Calculated properties

| compound | system | functional | central atom–ligand distance d(Ga–H) [angstrom] | shortest distance from the central gallium atom to a ligand carbon atom [angstrom] | maximum centre-to-ligand Ga–C distance [angstrom] | ∠C–Ga–C [°] | narrowest C–Ga–H angle [°] | ∠(C–Ga–H)_max [°] |
|---|---|---|---|---|---|---|---|---|
| gaseous GaHEt2⁺ | doublet, cation of: diethylhydridogallium | ωB97X-D3(BJ) | 1.542 | 1.937 | 2.266 | 107 | 101 | 152 |